Computed values

HfO2 (amorphous, bare surface), reaction [C6H6N]* + Ru(tmm)(CO)3 → [C6H6N]Ru(tmm)(CO)2* + CO (Ru(tmm)(CO)3 = tricarbonyl(trimethylenemethane)ruthenium) at a full inhibitor layer of aniline (bound by aniline → C6H6N* + H*; 1.7 per nm²), cell footprint 1.19 nm²; r2SCAN+rVV10 (remark: not checked against measurements; an unconfirmed saddle; one patch of a glass that a learned potential made); ΔE‡ relative to the separated reactants 1.50 eV; barrier height measured from the adsorbed state 2.27 eV
fluorine-functionalized amorphous Al2O3 at a coverage of 7.2 F/nm², tricarbonyl(trimethylenemethane)ruthenium adsorbed on a full inhibitor layer of aniline (bound by aniline → aniline*; 0.9 per nm²), cell footprint 1.11 nm²; transition-state theory on optB88-vdW//r2SCAN+rVV10 (remark: not checked against measurements; one patch of a glass that a learned potential made; the slab has a lower form; with estimated vibrations); activation energy for molecular desorption from the Arrhenius equation at 250 °C 0.76 eV; log10 of the first-order rate constant for molecular desorption in s⁻¹ at 150 °C 8.5; log10 of the first-order rate constant for molecular desorption in s⁻¹ at 250 °C 10.2; log10 of the first-order rate constant for molecular desorption in s⁻¹ at 350 °C 11.4
TiN(100) (clean surface), reaction Co(iPr-amd)2 → C16H33CoN4* + H* (by C-H scission, with the H going to the surface's N; Co(iPr-amd)2 = bis(N,N'-diisopropylacetamidinato)cobalt), 1.78 nm² supercell, gas pressure 10 Pa; transition-state theory on r2SCAN+rVV10 (remark: this method missed its lab check on sticking probabilities; the adsorbed molecule has a nearly broken bond; the product can fall back, so it assumes a further step that takes 1 s); log10 of the net rate per site in s⁻¹ at 150 °C, for this reaction in the absence of competing ones -16.6; log10 of the net rate per site in s⁻¹ at 250 °C, for this reaction in the absence of competing ones -13.8; log10 of the net rate per site in s⁻¹ at 350 °C, for this reaction in the absence of competing ones -11.8; log10 of the net rate per site in s⁻¹ at 450 °C, for this reaction in the absence of competing ones -10.5
bare W(110), reaction [C8H18O3P]H* + HfCl4 → [C8H18O3P]HfCl3* + HCl at a full inhibitor layer of octylphosphonic acid (bound by OctPO3H2 → PC8H18O3* + ½ H2; 5.4 per nm²), 1.48 nm² cell, gas at 10 Pa; transition-state theory on r2SCAN+rVV10 (remark: not checked against measurements; from a constrained structure, not a true saddle; the final products' energy is unknown; with estimated vibrations); log10 of the net rate per site in s⁻¹ at 150 °C, for this reaction in the absence of competing ones -48.0; log10 of the net rate per site in s⁻¹ at 250 °C, for this reaction in the absence of competing ones -39.1; log10 of the net rate per site in s⁻¹ at 350 °C, for this reaction in the absence of competing ones -33.0
bare Ru(0001), reaction [C8H19O3P]* + Ru(tmm)(CO)3 → [C8H19O3P]Ru(tmm)(CO)2* + CO (Ru(tmm)(CO)3 = tricarbonyl(trimethylenemethane)ruthenium) at a full inhibitor layer of octylphosphonic acid (bound by OctPO3H2 → PC8H18O3* + ½ H2; 5.7 per nm²), 1.57 nm² cell; rev-vdW-DF2//r2SCAN+rVV10 (remark: not checked against measurements; a structure isn't fully relaxed; an inhibitor lifts off the surface, over an unknown barrier; from a constrained structure, not a true saddle); ΔE‡ relative to the separated reactants 3.37 eV; barrier height measured from the adsorbed state 3.67 eV
amorphous SiO2 with 4.1 OH per nm², MoO2Cl2 adsorbed on a full inhibitor layer of (dimethylamino)dimethyl(octyl)silane (bound by SiMe2(nOct)(NMe2) + H* → SiC10H23* + C2H7N; 2.8 per nm²), less one molecule per cell,, 1.45 nm² cell; r2SCAN+rVV10 (remark: one patch of a glass that a learned potential made; the reference layer relaxed to a lower form; the slab has a lower form); shortest distance from the molecule's Mo to the surface's O 2.52 Å; Mo height of the precursor above the pristine layer's top heavy atom -5.7 Å; adsorbate net charge from Bader analysis -0.04 e
hydroxylated m-ZrO2(-111), bridging OH coverage 4.5 nm⁻², reaction [C4H10O3P]H* + Hf(NMe2)4 → [C4H10O3P]Hf(NMe2)3* + HNMe2 (Hf(NMe2)4 = tetrakis(dimethylamido)hafnium) at a full inhibitor layer of butylphosphonic acid (bound by BuPO3H2 + OH* → PC4H10O3* + H2O; 4.5 per nm²), less one molecule per cell,, cell footprint 1.33 nm²; ωB97M-V//r2SCAN+rVV10 (remark: not checked against measurements; the reference layer relaxed to a lower form; the top may be a constrained point on the way into the layer); ΔE‡ relative to the separated reactants -0.78 eV; barrier height measured from the adsorbed state 0.13 eV
amorphous TiO2 surface with OH groups at a density of 4.1 nm⁻², following the adsorption step Ru(PhEt)(Et-chd) + O-H* → O-Ru(PhEt)(Et-chd·H)*, reaction Ru(PhEt)(Et-chd·H)* + H2 → Ru(Et-chd·H)(H2)* + PhEt (with the co-reactant's H-H bond parted), 1.46 nm² supercell, gas pressure 10 Pa; transition-state theory on r2SCAN+rVV10 (remark: not checked against measurements; a lower path may exist; an approximate top, which may be no true saddle; one patch of a glass that a learned potential made; the precursor's own reaction is doubtful); Arrhenius activation energy Ea with the adsorbed state as initial state, T = 250 °C 1.28 eV; log10 of the rate constant from the adsorbed state in s⁻¹ at 250 °C -0.5; base-10 logarithm of the reactive sticking coefficient, 250 °C -13.2